Simulation summary

JBW-type silica, neutral Va_Si center (site 1 of 2), simulation box of 36 atoms; HSE06 hybrid DFT; mean outward shift of the defect site's first shell of neighbours: -0.045 Å; largest shift of a host atom: 0.106 Å
Ti10CuSb5 in C2, neutral Cu-on-Ti antisite (6-fold site), 32-atom cell; r2SCAN meta-GGA; mean outward shift of the defect site's first shell of neighbours: -0.024 Å; largest shift of a host atom: 0.074 Å
calcium metaniobate in C2/m, neutral Va_Ca center, simulation box of 36 atoms; DFT (PBEsol); mean outward shift of the defect site's first shell of neighbours: 0.197 Å; largest shift of a host atom: 0.283 Å
TiMnRh2 in P4/mmm, neutral Va_Ti center, simulation box of 32 atoms; r2SCAN meta-GGA; mean outward shift of the defect site's first shell of neighbours: 0.017 Å; largest shift of a host atom: 0.099 Å
barium thiosilicate in P21/m, neutral Va_Ba center (11-fold site), simulation box of 28 atoms; r2SCAN meta-GGA; mean outward shift of the defect site's first shell of neighbours: 0.048 Å; largest shift of a host atom: 0.236 Å
CsKAgSb in P21/m, neutral Va_Sb center, simulation box of 32 atoms; r2SCAN meta-GGA; mean outward shift of the defect site's first shell of neighbours: -0.136 Å; largest shift of a host atom: 0.288 Å
Mg2Ga3AlO8 in C2/m, neutral Ga vacancy (6-fold site), 28-atom cell; r2SCAN meta-GGA; mean outward shift of the defect site's first shell of neighbours: 0.191 Å; largest shift of a host atom: 0.279 Å
tin sesquiselenide in R-3m, neutral Va_Sn center, simulation box of 35 atoms; r2SCAN+D3(BJ); mean outward shift of the defect site's first shell of neighbours: 0.011 Å; largest shift of a host atom: 0.123 Å
Ba2ThCu2Se5 in C2/m, neutral Cu_Se center (site 1 of 3), simulation box of 30 atoms; r2SCAN meta-GGA; mean outward shift of the defect site's first shell of neighbours: -0.057 Å; largest shift of a host atom: 0.106 Å
Sc3Ir3Ge2Si in P31m, neutral Sc_Ir center, simulation box of 27 atoms; r2SCAN meta-GGA; mean outward shift of the defect site's first shell of neighbours: 0.066 Å; largest shift of a host atom: 0.321 Å
TiNbO4 in Cm, neutral Va_O center (site 7 of 9), simulation box of 36 atoms; r2SCAN meta-GGA; mean outward shift of the defect site's first shell of neighbours: 0.082 Å; largest shift of a host atom: 0.245 Å
Ba2MgPd4Sb3 in P-4m2, neutral Sb_Pd center (site 1 of 3), simulation box of 40 atoms; r2SCAN meta-GGA; mean outward shift of the defect site's first shell of neighbours: 0.271 Å; largest shift of a host atom: 0.275 Å
Zr4BN2 in P21/m, neutral N vacancy, 28-atom cell; r2SCAN meta-GGA; mean outward shift of the defect site's first shell of neighbours: 0.062 Å; largest shift of a host atom: 0.084 Å
Pd9Al2Bi in P4/mmm, neutral Va_Al center, simulation box of 48 atoms; r2SCAN meta-GGA; mean outward shift of the defect site's first shell of neighbours: 0.009 Å; largest shift of a host atom: 0.266 Å
Zr3Ti3Au2 in Pmm2, neutral Va_Au center (site 1 of 2), simulation box of 32 atoms; r2SCAN meta-GGA; mean outward shift of the defect site's first shell of neighbours: 0.040 Å; largest shift of a host atom: 0.132 Å
BaMg2Ag4Zn in R-3m, neutral Va_Ag center (4-fold site), simulation box of 32 atoms; r2SCAN meta-GGA; mean outward shift of the defect site's first shell of neighbours: -0.165 Å; largest shift of a host atom: 0.469 Å
Ag2Zn3Al2 in C2/m, neutral Zn_Ag center, simulation box of 28 atoms; r2SCAN meta-GGA; mean outward shift of the defect site's first shell of neighbours: -0.025 Å; largest shift of a host atom: 0.059 Å
Ti6InBi in Amm2, neutral Ti-on-In antisite, 32-atom cell; r2SCAN meta-GGA; mean outward shift of the defect site's first shell of neighbours: -0.076 Å; largest shift of a host atom: 0.109 Å
La2HfRh4Ge3 in P-4m2, neutral Hf_Rh center (site 2 of 3), simulation box of 30 atoms; r2SCAN meta-GGA; mean outward shift of the defect site's first shell of neighbours: 0.170 Å; largest shift of a host atom: 0.211 Å
RuRhPt2Al4 in P4mm, neutral Al vacancy (next to 8 Pt), 32-atom cell; r2SCAN meta-GGA; mean outward shift of the defect site's first shell of neighbours: -0.019 Å; largest shift of a host atom: 0.068 Å
Hf3PtS4Te4 in P2/m, neutral Va_Te center (site 2 of 2), simulation box of 24 atoms; r2SCAN+D3(BJ); mean outward shift of the defect site's first shell of neighbours: 0.279 Å; largest shift of a host atom: 0.369 Å
Ti5InBi2 in C2/c, neutral In_Bi center, simulation box of 32 atoms; r2SCAN meta-GGA; mean outward shift of the defect site's first shell of neighbours: -0.042 Å; largest shift of a host atom: 0.068 Å
In2TeS in Pmn21, neutral In_Te center, simulation box of 32 atoms; DFT (PBEsol); mean outward shift of the defect site's first shell of neighbours: 0.116 Å; largest shift of a host atom: 0.396 Å
Hf2RhAl3 in R-3m, neutral Va_Al center, simulation box of 24 atoms; r2SCAN meta-GGA; mean outward shift of the defect site's first shell of neighbours: -0.075 Å; largest shift of a host atom: 0.114 Å